r2SCAN meta-GGA gives Zr$_4$LiCu in Cmmm a V/N of 20 Å³/atom.
HSE06+D3 gives SbSeBr in P3m1 a max. Γ phonon freq. (computed cell) of 218.5 cm^-1.
DFT (PBEsol) gives Ti5VCN5 in P3m1 a ΔH$_f$ of -1.6 eV per atom.
DFT (PBEsol) predicts that Rb$_5$CuO$_2$Te in P4/mmm has an electron effective mass of 0.50 m_0.